Calculated properties

orthorhombic FeLaSi2 [Cmcm], (001) face, 6.0 Å thick / HSE06 hybrid DFT (remark: doubtful) / work function 3.39 eV
orthorhombic AlGa2Ru3 [Cmmm], (010) face, 19.0 Å thick / r²SCAN+SOC / work function 4.68 eV
tetragonal Cu4Pt5Mo [P4/mmm], (101) face, 8.2 Å thick / AM05 / work function 4.84 eV
tetragonal AgPdSc [I4mm], (110) face, 9.7 Å thick / vdW-DF-cx / work function 4.00 eV
ytterbium trialuminide, slab cut parallel to the (311) plane, ~8 Å thick, outermost Al replaced by Pb / GGA-PBEsol / work function 3.72 eV
La2NiCuO6, (11-20) film, about 11 Å thick, with S for the outermost O / DFT-LDA / work function 6.67 eV
rhombohedral Ce2SeF4 [R-3m], (10-11) face, 10.5 Å thick / GGA-PBEsol / work function 3.73 eV
rhombohedral In5AsSb4 [R-3m], (11-20) face, 8.4 Å thick / r2SCAN meta-GGA / work function 4.69 eV
monoclinic InCu2Si [P2_1/m], (100) face, 7.9 Å thick / N12 / work function 4.29 eV
MgLa2P2, (100) film, about 12 Å thick (on the ordered crystal's own axes), with Y for the outermost La / HSE12s / work function 2.85 eV
cubic InTi3 [Pm-3m], (111) face, 7.1 Å thick / HSE03 / work function 4.26 eV
Ti [P6/mmm], (10-11) surface, 11.4 Å film / HSE06 hybrid DFT / work function 4.02 eV [lab value: Ti (hcp, P63/mmc): work function = 4.33 eV]
Fe11Si [Cmmm], (010) surface, 17.7 Å film / r2SCAN meta-GGA / work function 4.85 eV
hexagonal GaNiTi4N2 [P-6m2], (11-20) face, 7.4 Å thick / r2SCAN meta-GGA / work function 3.22 eV
monoclinic MoTa2HfC4 [C2/m], (010) face, 4.7 Å thick / GGA-PBEsol / work function 4.14 eV
orthorhombic CoTi [Cmcm], (001) face, 7.9 Å thick / HSE06 hybrid DFT / work function 4.45 eV